Simulation summary

compound & symmetry & functional & result \\
\hline
V$_{2}$NiO$_{6}$ & C2/c, no. 15 & r2SCAN+U & elastic constant (C46) -6.0 GPa \\
CuKPO$_{4}$ & Cmce, no. 64 & DFT (r2SCAN) & elastic constant (C11) 112 GPa; elastic constant (C12) 40.6 GPa; elastic constant (C13) 36.9 GPa; elastic constant (C22) 51.8 GPa; elastic constant (C23) 21.1 GPa; elastic constant (C33) 85.3 GPa \\
Pd$_{4}$Mg$_{2}$ScY & R$\bar{3}$m, no. 166 & DFT (r2SCAN) & elastic constant (C11) 150 GPa; elastic constant (C12) 80.1 GPa; elastic constant (C13) 82.1 GPa; elastic constant (C33) 117 GPa; elastic constant (C44) 30.4 GPa; elastic constant (C14) -7.9 GPa \\
Ga$_{2}$Sr$_{3}$ & C2/c, no. 15 & DFT (r2SCAN) & elastic constant (C11) 46.5 GPa; elastic constant (C12) 15.5 GPa; elastic constant (C13) 21.1 GPa; elastic constant (C22) 40.1 GPa; elastic constant (C23) 18.8 GPa; elastic constant (C33) 52.1 GPa \\